Calculated properties

At the r2SCAN+rVV10 level, a surface Re atom (bonded to 9 Re, and to N of the adsorbate; 0.1 Å above the adsorbate-free surface's top heavy atom; one of 2 alike) beside the adsorbed product of the step SiMe3(NMe2) → SiMe3* + NMe2* on bare Re(0001) (coverage 0.95 per nm²) (remark: the product may have lower forms) shows a shortest Re-Re bond distance of 2.63 Å, a longest Re–Re bond length of 2.80 Å and a rhenium–nitrogen bond distance to the adsorbate of 2.19 Å.